DFT results

With ωB97M-V//r²SCAN+rVV10, we obtain for the reaction AlCl2* + F* → AlFCl2(g) at the added Al atom (originally bonded to 5 F) on α-AlF3(01-12) carrying one AlF3 adspecies (1.92 nm² cell) (remark: not checked against measurements; a state may be metastable) an energy cost of releasing the etch product from the surface into the gas phase of 3.05 eV.
With ωB97M-V//r²SCAN+rVV10, we obtain for the reaction Ag(NH3)* + Cl* → Ag vacancy + AgCl(NH3)(g) at a top Ag atom (originally bonded to 4 Cl) on AgCl (100) surface (1.81 nm² cell) (remark: not checked against measurements; the whole slab distorted, so it may not be the real surface) an energy cost of releasing the etch product from the surface into the gas phase of 2.55 eV.
Calculations on the reaction Zn(hfac)* + F* → ZnF(hfac)(g) at the added Zn atom (originally bonded to 5 F) on ZnF2(110) with one added ZnF2 unit (1.65 nm² cell) with RPBE//r²SCAN+rVV10 (remark: not checked against measurements) yield an energy cost of releasing the etch product from the surface into the gas phase of 0.48 eV.
With rev-vdW-DF2//r²SCAN+rVV10, we obtain for the reaction Hf(NH3)2* + 4 F* → Hf vacancy + HfF4(NH3)2(g) at a top Hf atom (originally bonded to 6 F) on amorphous HfF4 (1.39 nm² cell) (remark: not checked against measurements; one site of one small amorphous model) an energy cost of releasing the etch product from the surface into the gas phase of 3.00 eV.
With RPBE//r²SCAN+rVV10, we obtain for the reaction Hf(NMe2)3* + F* → Hf vacancy + HfF(NMe2)3(g) at a top Hf atom (originally bonded to already come out onto the surface, 6.3 Å from its site, and has 6 F) on fluorinated monoclinic HfO2(-111) surface at a F coverage of 18.3 nm⁻² (in a rebuilt form of the surface, 1.31 nm² cell) (remark: not checked against measurements; the surface has many rebuilt forms, and lower ones may exist; the surface is metastable, as it has a lower form) an energy cost of releasing the etch product from the surface into the gas phase of 0.67 eV.
With r²SCAN+rVV10, we obtain for the reaction Hf(CH3)* + 3 F* → Hf vacancy + HfF3(CH3)(g) at a top Hf atom (originally bonded to already come out onto the surface, 6.3 Å from its site, and has 6 F) on fluorinated monoclinic HfO2(-111) surface at a F coverage of 18.3 nm⁻² (in a rebuilt form of the surface, 1.31 nm² cell) (remark: not checked against measurements; the surface has many rebuilt forms, and lower ones may exist; the surface is metastable, as it has a lower form) an energy cost of releasing the etch product from the surface into the gas phase of 2.72 eV.
With r²SCAN+rVV10, we obtain for the reaction Al(NH3)2* + 3 F* → Al vacancy + AlF3(NH3)2(g) at a top Al atom (originally bonded to 3 F and 3 O) on surface-fluorinated α-Al2O3(0001), 10.2 F nm⁻² (in a rebuilt form of the surface, 1.37 nm² cell) (remark: not checked against measurements; a state may be metastable; the starting site has a lower form; the surface has many rebuilt forms, and lower ones may exist) an energy cost of releasing the etch product from the surface into the gas phase of 5.21 eV.
With rev-vdW-DF2//r²SCAN+rVV10, we obtain for the reaction Ga(CH3COO)* + 2 F* → Ga vacancy + GaF2(CH3COO)(g) at a top Ga atom (originally bonded to 3 F and 2 O) on fluorinated β-Ga2O3(010), with 11.6 F per nm² (1.37 nm² cell) (remark: not checked against measurements; the surface is metastable, as it has a lower form) an energy cost of releasing the etch product from the surface into the gas phase of 4.49 eV.